| Crystal | Symmetry | Case | Functional | Remark | Result |
|---|---|---|---|---|---|
| bixbyite In2O3 | Ia-3 | C on O's site next to W on In's site, in its lowest form at each charge | r²SCAN | not checked against measurements | minimum eigenvalue of the elastic dipole tensor P(q = +3), electron chemical potential at the VBM (positive for a defect that expands the host) 1.1 eV; intermediate principal value of the elastic dipole tensor (positive = expansive) for charge state +3, Fermi level at the VBM 5.6 eV; largest eigenvalue of the defect force-dipole tensor at charge +3, with the Fermi level at the valence band edge (positive when the defect expands the lattice) 8.1 eV |
| monoclinic hafnium(IV) oxide | P21/c | In_Hf-Va_O associate, in its lowest form at each charge | HSE | not checked against measurements | minimum eigenvalue of the elastic dipole tensor P(q = +1), electron chemical potential at the VBM (positive for a defect that expands the host) -2.0 eV; intermediate principal value of the elastic dipole tensor (positive = expansive) for charge state +1, Fermi level at the VBM 3.5 eV; largest eigenvalue of the defect force-dipole tensor at charge +1, with the Fermi level at the valence band edge (positive when the defect expands the lattice) 5.3 eV |